Calculated properties

Compound & Symmetry & System & Method & D(E) averaged from about 0.4 eV below to about 0.4 eV above E$_F$ [states/eV per atom] \\
\hline
Hf$_4$RhAu & P4/mmm & - & rev-vdW-DF2 & 0.607 \\
Ta2Sn4Pt2PSe15 & Pm & middle pair & r²SCAN & 0.262 \\